We ran optB86b-vdW on a 2D sheet of VPtSe3Te (space group Pm) (2 layers thick) and found that its electronic density of states near the Fermi level (within about 0.2 eV) is 0.394 states/eV per atom, its spin polarisation of the electronic states near the Fermi level is 71.81 % and its maximum atom-resolved spin moment is 1.102 Bohr magnetons.
We ran HSEsol on Zr2NbSi2 (space group P4/mbm) and found that its electronic density of states near the Fermi level (within about 0.2 eV) is 0.323 states/eV per atom.